At the HSE06 hybrid DFT level, Al on C's site in 4H-SiC (space group P63mc) (4H polytype, hexagonal (h) C site, charge +4, 1 unpaired electron, Al relaxed off the site, like an interstitial beside a vacancy) (remark: rough, as its electronic state depends on the k-points) shows an interatomic distance from Al to each of its 3 nearest C among the neighbours of Al and of its original site of 1.99 Å, a spring constant for stretching between aluminum and each of the 3 closest carbon atoms adjacent to it or to its initial position of 8.1 eV/Å², an interatomic distance from Al to each of its 3 nearest Si among the neighbours of Al and of its original site of 2.31 Å, a spring constant for stretching between aluminum and each of the 3 closest silicon atoms adjacent to it or to its initial position of 9.5 eV/Å², an Al–Si distance (4th nearest Si among the neighbors of Al and of its original site) of 3.71 Å and a radial force constant for the 4th shortest Al–Si contact (counting Si atoms neighbouring Al or its unrelaxed site) of 0.6 eV/Å².